DFT results

Formula	Space group	Case	Functional	Remark	Result
Na1 S2 Sn1	R-3m	(11-20) face, 7.7 Å thick layer	PBE	-	ionization potential 4.87 eV
Al1 As4 Ga3	R3m	(11-20) face, 8.0 Å thick layer	LDA	-	electron affinity 4.15 eV
baddeleyite-type NbNO	P21/c	(001) face, 7.7 Å thick layer	PBE	-	electron affinity 4.92 eV
TiRuNiGa	P4mm	(110) surface, 4.3 Å film	PW91	-	density of states within about 0.2 eV of the Fermi level 0.745 states/eV per atom
Ge1 Si1 Sn2	R3m	-	PET-OMat-S (machine-learned potential)	-	lowest optical phonon at the zone centre (negative if imaginary) 46.59 cm⁻¹
InGaTe2	-	sheet	PBEsol+D3	doubtful	electron affinity 4.10 eV
Ge1 Mg4 N8 Si2 Sn1	P1	-	MACE-MPA-0 (machine-learned potential)	-	formation energy -0.87 eV/atom
tungsten mononitride	P63mc	(10-10) face, 7.6 Å thick layer	PBE	-	density of states within about 0.4 eV of the Fermi level 0.594 states/eV per atom
Sc2 Si3 Y2	P-6m2	-	r2SCAN	-	lowest optical phonon at the zone centre (negative if imaginary) 44.91 cm⁻¹
hexagonal GST147	P-3m1	point defect Te_i⁰, 36-atom host supercell, chemical potentials taken from the elemental phases	PBE	-	formation energy 1.34 eV
Mo6 Ti1	C2/m	(110) face, 8.6 Å thick layer	PBE	-	density of states within about 0.2 eV of the Fermi level 0.914 states/eV per atom
η2-AlCu	-	(100) face, 8.9 Å thick layer	PBE	-	density of states within about 0.2 eV of the Fermi level 0.360 states/eV per atom